Calculated properties

With ωB97M-V/SMD//B3LYP-D4 with no outer waters, we obtain for [MoO3(C9H6NO)(H2O)]⁻ dissolved in water (distorted octahedral, singlet, ligand bound by 1 phenolic O and 1 ring N; ligand, in any protonation state: 8-hydroxyquinolinate) a Wiberg bond order from Mo to the ligand's phenolic O of 0.40, a Wiberg bond order from Mo to the ligand's ring N of 0.25, a lowest Wiberg bond order from Mo to oxo of 1.46, a highest Wiberg bond order from Mo to oxo of 1.53 and a Wiberg bond order from Mo to water of 0.13. Calculations on [MoO3(C6H5O)(OH)]2− in water (trigonal bipyramidal, singlet, ligand bound by 1 phenolic O; ligand, in any protonation state: phenolate) with ωB97M-V/SMD//B3LYP-D4 with no outer waters yield a Wiberg bond order from Mo to the ligand's phenolic O of 0.39, a lowest Wiberg bond order from Mo to oxo of 1.41, a highest Wiberg bond order from Mo to oxo of 1.43 and a Wiberg bond order from Mo to hydroxide of 0.55.